{"compound": "Bi2Zn2Mn3In4Te8", "space_group": "Pmm2", "method": "GLLB-SC", "computed difference between the direct and fundamental band gaps (GLLB-SC) [eV]": 0.00}
{"compound": "Mg2HgCdTe4", "space_group": "I-4", "method": "GLLB-SC", "computed difference between the direct and fundamental band gaps (GLLB-SC) [eV]": 0.00}